Computed values

amorphous form of InGaZnO4, In atom (bonded to 6 O; 3.94 Å from the defect) at an O vacancy holding one H (charge +1; as H on metal; the missing O was bonded to 1 In, 2 Ga and 1 Zn; nearest metals Zn at 2.0 Å, Ga at 2.2 Å, In at 2.3 Å, Zn at 3.3 Å and Ga at 3.4 Å)
functional: r²SCAN
remark: such values missed their lab check, which had only other elements; a learned potential made the glass; includes a lasting rearrangement of the glass
quadrupole coupling C_Q of ¹¹⁵In: -187 MHz
field-gradient asymmetry η: 0.43